{"compound": "AgTa", "space_group": "P4/nmm, #129", "system": "(001) facet, 12.1 Å film", "method": "PBEsol", "surface energy [J/m²]": 4.12}
{"compound": "SiWO4", "space_group": "Cmmm, #65", "system": "(100) facet, 6.4 Å film", "method": "LDA", "remark": "doubtful: it includes the strain energy of another functional's geometry", "surface energy [J/m²]": 1.56}
{"compound": "Cu3Al4", "space_group": "C2/m", "system": "(100) surface, 4.3 Å film", "method": "MACE-MPA-0 (machine-learned potential)", "surface energy [J/m²]": 1.00}
{"compound": "BeLiAs", "space_group": "P4/nmm, #129", "system": "(100) facet, 11.3 Å film", "method": "AM05", "remark": "doubtful: it includes the strain energy of another functional's geometry", "surface energy [J/m²]": 0.80}
{"compound": "SrBaF2I2", "space_group": "P2_1/m, #11", "system": "(010) facet, 9.1 Å film", "method": "PBE", "remark": "doubtful: it includes the strain energy of another functional's geometry", "surface energy [J/m²]": 0.27}
{"compound": "CrNbN", "space_group": "P4/nmm, #129", "system": "(100) facet, 7.5 Å film", "method": "vdW-DF-cx", "remark": "doubtful: the cells may be in different spin or electronic states, so their differences needn't come from the stated change", "surface energy [J/m²]": 3.66}
{"compound": "VTiS2", "space_group": "Pmc2_1, #26", "system": "(010) facet, 5.8 Å film", "method": "PET-MAD-S 1.6 (machine-learned potential)", "surface energy [J/m²]": 1.75}
{"compound": "Sr2N", "space_group": "R-3m", "system": "(11-20) surface, 3.8 Å film", "method": "PET-MAD-S 1.6 (machine-learned potential)", "surface energy [J/m²]": 0.45}
{"compound": "ZnTi2Si", "space_group": "Pmmm, #47", "system": "(110) facet, 6.7 Å film", "method": "PBE", "remark": "doubtful: it includes the strain energy of another functional's geometry", "surface energy [J/m²]": 1.64}
{"compound": "Rb3Bi", "space_group": "P63/mmc", "system": "(0001) surface, 11.6 Å film", "method": "PBE", "surface energy [J/m²]": 0.15}
{"compound": "RuWO4", "space_group": "Cmmm, #65", "system": "(100) facet, 13.6 Å film", "method": "PBE", "surface energy [J/m²]": 1.17}
{"compound": "CdAu3", "space_group": "Pm-3m, #221", "system": "(111) facet, 7.3 Å film", "method": "WC", "remark": "doubtful: it includes the strain energy of another functional's geometry", "surface energy [J/m²]": 0.93}
{"compound": "MoW2Si6", "space_group": "C222, #21", "system": "(001) facet, 6.6 Å film", "method": "PBE", "remark": "doubtful: it includes the strain energy of another functional's geometry", "surface energy [J/m²]": 2.05}
{"compound": "HfTiN2", "space_group": "Pmmn", "system": "(001) surface, 12.5 Å film", "method": "rev-vdW-DF2", "surface energy [J/m²]": 3.23}
{"compound": "PdPtFe2", "space_group": "I4/mmm, #139", "system": "(100) facet, 3.8 Å film", "method": "EAM (force field)", "surface energy [J/m²]": 2.19}
{"compound": "SnMg2O4", "space_group": "Pbam, #55", "system": "(100) facet, 13.0 Å film", "method": "PBEsol+D3", "remark": "doubtful: it includes the strain energy of another functional's geometry", "surface energy [J/m²]": 2.01}
{"compound": "CuNi2Co", "space_group": "P4mm, #99", "system": "(110) facet, 5.3 Å film", "method": "PBE", "surface energy [J/m²]": 2.12}
{"compound": "CrB-type YGe", "space_group": "Cmcm", "system": "(010) surface, 10.8 Å film", "method": "PBEsol", "surface energy [J/m²]": 1.08}
{"compound": "AlGa2P3", "space_group": "Imm2, #44", "system": "(010) facet, 11.7 Å film", "method": "LDA", "remark": "doubtful: it includes the strain energy of another functional's geometry", "surface energy [J/m²]": 0.95}
{"compound": "Ga6WTi", "space_group": "C2/m, #12", "system": "(010) facet, 5.7 Å film", "method": "r²SCAN", "remark": "doubtful: it includes the strain energy of another functional's geometry", "surface energy [J/m²]": 1.51}
{"compound": "AlN", "system": "(10-10) facet, 10.7 Å film", "method": "SevenNet-0 (machine-learned potential)", "surface energy [J/m²]": 2.08}
{"compound": "NaCl-type ScS", "system": "(001) facet, 15.4 Å film", "method": "PBE", "remark": "doubtful: it includes the strain energy of another functional's geometry", "surface energy [J/m²]": 0.43}
{"compound": "HgPdMgLi", "space_group": "F-43m, #216", "system": "(110) facet, 4.6 Å film", "method": "PET-OMat-S (machine-learned potential)", "surface energy [J/m²]": 0.72}
{"compound": "ε-TaN", "space_group": "P-62m, #189", "system": "(10-10) facet, 7.5 Å film", "method": "AM05", "remark": "doubtful: it includes the strain energy of another functional's geometry", "surface energy [J/m²]": 3.08}